{"compound": "(2×1)-reconstructed Si(100) surface with each dimer atom capped by one Cl", "system": "surface Si atom (bonded to 3 Si, and to C of the adsorbate; 1.9 Å below the adsorbate-free surface's top heavy atom) beside reacted HfCp2Me2 (split into C11H13ClHf (with Cl from the slab, with no bond to the surface) and CH3 (on Si)), adsorbed at a surface density of 0.85 × 10¹⁴ per cm²", "method": "r2SCAN ΔSCF on r2SCAN+rVV10 geometries", "remark": "its lab check passed, but had no case like this; other products may be lower", "Si 2p3/2 XPS peak position on a binding-energy scale zeroed at the adsorbate-free surface's vacuum level and calibrated with one measured line [eV]": 105.07, "ΔBE(Si 2p3/2) vs. the substrate peak [eV]": 0.14, "initial-state contribution to the Si 2p3/2 core-level shift relative to the substrate peak [eV]": -0.10, "final-state contribution to the Si 2p3/2 core-level shift relative to the substrate peak [eV]": 0.24}